{"compound": "51R-carborundum", "space_group": "No. 160", "system": "+3.6% uniaxial deformation along [0001]", "expt.": "unstrained SiC (alpha, wurtzite, P63mc): electron mass 0.6 m_e (300 K)", "method": "DFT-PBEsol", "remark": "doubtful", "CBM effective mass [mₑ]": 0.50}
{"compound": "cubic CsPbCl3", "space_group": "Pm-3m", "method": "DFT-r2SCAN", "CBM effective mass [mₑ]": 0.28}
{"compound": "brownmillerite Sr2In2O5", "space_group": "Ima2", "system": "-1.6% biaxial strain in the (100) plane", "method": "DFT-r2SCAN", "CBM effective mass [mₑ]": 0.32}
{"compound": "Zn3InBiSe6", "space_group": "No. 146", "method": "DFT-r2SCAN", "CBM effective mass [mₑ]": 0.23}